AgCu2AsTe4 (I-4), temperature: 300; Boltzmann equation in r2SCAN+rVV10 (remark: without scattering by electrons; metallic, and in good metals electrons carry most of the heat; the lattice part leaves out scattering by electrons, so may be too high); orientation-averaged phonon thermal conductivity at room temperature from r²SCAN Boltzmann transport calculations 2.10 W/mK; vdW-corrected r2SCAN phonon thermal conductivity κph in the direction of poorest heat conduction at room temperature 1.88 W/mK; κL,max/κL,min (r2SCAN+vdW, 300 K) 1.18
ordered ZnTe₀.₈S₀.₂ (No. 82), temperature: 300; Boltzmann equation in r2SCAN+rVV10; orientation-averaged phonon thermal conductivity at room temperature from r²SCAN Boltzmann transport calculations 10.12 W/mK; lowest directional κL at room temperature (r2SCAN, phonon BTE) 9.60 W/mK; ratio of maximum to minimum directional lattice thermal conductivity at room temperature from the Boltzmann transport equation with the r2SCAN functional 1.08; mean relative phonon linewidth at room temperature (BTE, r2SCAN) 0.96 %; coherence fraction κC/(κP + κC) at room temperature from r2SCAN BTE calculations 0.82 %
CuCd2GaTe4 (I-4), temperature: 300; Boltzmann equation in r2SCAN+rVV10; orientation-averaged phonon thermal conductivity at room temperature from r²SCAN Boltzmann transport calculations 4.60 W/mK; lowest directional κL at room temperature (r2SCAN, phonon BTE) 4.23 W/mK; ratio of maximum to minimum directional lattice thermal conductivity at room temperature from the Boltzmann transport equation with the r2SCAN functional 1.13; mean fractional phonon linewidth ⟨Γ/ω⟩ at room temperature from vdW-corrected r²SCAN 1.8 %
AgMg₂InS₄ (No. 31), temperature: 300; Boltzmann equation in r2SCAN+rVV10; orientation-averaged phonon thermal conductivity at room temperature from r²SCAN Boltzmann transport calculations 2.26 W/mK; vdW-corrected r2SCAN phonon thermal conductivity κph in the direction of poorest heat conduction at room temperature 1.85 W/mK; κL,max/κL,min (r2SCAN+vdW, 300 K) 1.5; mean fractional phonon linewidth ⟨Γ/ω⟩ at room temperature from vdW-corrected r²SCAN 2.3 %; coherence fraction κC/(κP + κC) at room temperature from r2SCAN BTE calculations 6.49 %
ScInTe3 (Pnma), temperature: 300, grain: 20; Boltzmann equation in r2SCAN; orientation-averaged phonon thermal conductivity at room temperature from r²SCAN Boltzmann transport calculations 1.72 W/mK; lowest directional κL at room temperature (r2SCAN, phonon BTE) 0.80 W/mK; ratio of maximum to minimum directional lattice thermal conductivity at room temperature from the Boltzmann transport equation with the r2SCAN functional 4.30; mean relative phonon linewidth at room temperature (BTE, r2SCAN) 2.66 %; coherence fraction κC/(κP + κC) at room temperature from r2SCAN BTE calculations 5.83 %; r2SCAN orientationally averaged lattice thermal conductivity κ_lat for 20 nm grains at room temperature 0.761 W/mK
Cu₂ZnSnTeSe₃ (No. 1), temperature: 300; Boltzmann equation in r2SCAN; orientation-averaged phonon thermal conductivity at room temperature from r²SCAN Boltzmann transport calculations 6.05 W/mK; lowest directional κL at room temperature (r2SCAN, phonon BTE) 5.75 W/mK; ratio of maximum to minimum directional lattice thermal conductivity at room temperature from the Boltzmann transport equation with the r2SCAN functional 1.11; mean relative phonon linewidth at room temperature (r2SCAN) 2.4 %; coherence fraction κC/(κP + κC) at room temperature from r2SCAN BTE calculations 1.79 %
In₂SiTe (No. 122), temperature: 300; Boltzmann equation in r2SCAN+rVV10; orientation-averaged phonon thermal conductivity at room temperature from r²SCAN Boltzmann transport calculations 6.10 W/mK; lowest directional κL at room temperature (r2SCAN, phonon BTE) 5.39 W/mK; ratio of maximum to minimum directional lattice thermal conductivity at room temperature from the Boltzmann transport equation with the r2SCAN functional 1.20; mean relative phonon linewidth at room temperature (BTE, r2SCAN) 0.80 %; coherence fraction κC/(κP + κC) at room temperature from r2SCAN BTE calculations 1.00 %
SrMg₂N₂ (No. 164), temperature: 300; Boltzmann equation in r2SCAN; orientation-averaged phonon thermal conductivity at room temperature from r²SCAN Boltzmann transport calculations 10.72 W/mK; lattice thermal conductivity along the least conductive direction at room temperature (r2SCAN) 8.00 W/mK; ratio of maximum to minimum directional lattice thermal conductivity at room temperature from the Boltzmann transport equation with the r2SCAN functional 1.51; mean relative phonon linewidth at room temperature (BTE, r2SCAN) 1.64 %; coherence fraction κC/(κP + κC) at room temperature from r2SCAN BTE calculations 1.79 %
YTa₃O₉ (No. 11), temperature: 300; Boltzmann equation in r2SCAN; orientation-averaged phonon thermal conductivity at room temperature from r²SCAN Boltzmann transport calculations 7.25 W/mK; lattice thermal conductivity along the least conductive direction at room temperature (r2SCAN) 5.42 W/mK; ratio of maximum to minimum directional lattice thermal conductivity at room temperature from the Boltzmann transport equation with the r2SCAN functional 1.62; mean relative phonon linewidth at room temperature (BTE, r2SCAN) 1.97 %; coherence fraction κC/(κP + κC) at room temperature from r2SCAN BTE calculations 8.72 %
ordered MgTe₀.₂₅Se₀.₇₅ (No. 31), temperature: 300; Boltzmann equation in r2SCAN+rVV10; orientation-averaged phonon thermal conductivity at room temperature from r²SCAN Boltzmann transport calculations 9.08 W/mK; lowest directional κL at room temperature (r2SCAN, phonon BTE) 8.31 W/mK; ratio of maximum to minimum directional lattice thermal conductivity at room temperature from the Boltzmann transport equation with the r2SCAN functional 1.24; mean relative phonon linewidth at room temperature (BTE, r2SCAN) 0.79 %; coherence fraction κC/(κP + κC) at room temperature from r2SCAN BTE calculations 1.26 %
Mg2Ge3O8 (P4332), temperature: 300; Boltzmann equation in r2SCAN; orientation-averaged phonon thermal conductivity at room temperature from r²SCAN Boltzmann transport calculations 12.28 W/mK; lowest directional κL at room temperature (r2SCAN, phonon BTE) 12.28 W/mK; ratio of maximum to minimum directional lattice thermal conductivity at room temperature from the Boltzmann transport equation with the r2SCAN functional 1.00; mean relative phonon linewidth at room temperature (r2SCAN) 1.3 %; coherence fraction κC/(κP + κC) at room temperature from r2SCAN BTE calculations 5.31 %
Cd₃Te₂S (No. 36), temperature: 300; Boltzmann equation in r2SCAN+rVV10; orientation-averaged phonon thermal conductivity at room temperature from r²SCAN Boltzmann transport calculations 2.97 W/mK; lowest directional κL at room temperature (r2SCAN, phonon BTE) 2.85 W/mK; ratio of maximum to minimum directional lattice thermal conductivity at room temperature from the Boltzmann transport equation with the r2SCAN functional 1.11; mean relative phonon linewidth at room temperature (BTE, r2SCAN) 2.41 %; coherence fraction κC/(κP + κC) at room temperature from r2SCAN BTE calculations 3.15 %
Ba₃AlO₅ (No. 62), temperature: 300; Boltzmann equation in r2SCAN (remark: without scattering by spins); orientation-averaged phonon thermal conductivity at room temperature from r²SCAN Boltzmann transport calculations 1.70 W/mK; lowest directional κL at room temperature (r2SCAN, phonon BTE) 1.54 W/mK; ratio of maximum to minimum directional lattice thermal conductivity at room temperature from the Boltzmann transport equation with the r2SCAN functional 1.22
Hg₂ZnTe₃ (No. 44), temperature: 300; Boltzmann equation in r2SCAN+rVV10; orientation-averaged phonon thermal conductivity at room temperature from r²SCAN Boltzmann transport calculations 0.80 W/mK; lowest directional κL at room temperature (r2SCAN, phonon BTE) 0.67 W/mK; ratio of maximum to minimum directional lattice thermal conductivity at room temperature from the Boltzmann transport equation with the r2SCAN functional 1.40; mean fractional phonon linewidth ⟨Γ/ω⟩ at room temperature from vdW-corrected r²SCAN 5.9 %; proportion of κ_lat due to interband phonon tunnelling at room temperature (r2SCAN with vdW interactions) 9.65 %
HgZn₂Se₃ (No. 9), temperature: 300; Boltzmann equation in r2SCAN; orientation-averaged phonon thermal conductivity at room temperature from r²SCAN Boltzmann transport calculations 1.61 W/mK; lowest directional κL at room temperature (r2SCAN, phonon BTE) 1.37 W/mK; ratio of maximum to minimum directional lattice thermal conductivity at room temperature from the Boltzmann transport equation with the r2SCAN functional 1.32; mean relative phonon linewidth at room temperature (BTE, r2SCAN) 3.26 %; coherence fraction κC/(κP + κC) at room temperature from r2SCAN BTE calculations 8.68 %
ordered Ga₀.₅Al₀.₅N (No. 33), temperature: 300; Boltzmann equation in r2SCAN; orientation-averaged phonon thermal conductivity at room temperature from r²SCAN Boltzmann transport calculations 108.20 W/mK; lowest directional κL at room temperature (r2SCAN, phonon BTE) 107.67 W/mK; ratio of maximum to minimum directional lattice thermal conductivity at room temperature from the Boltzmann transport equation with the r2SCAN functional 1.01; mean relative phonon linewidth at room temperature (BTE, r2SCAN) 0.31 %; coherence fraction κC/(κP + κC) at room temperature from r2SCAN BTE calculations 0.14 %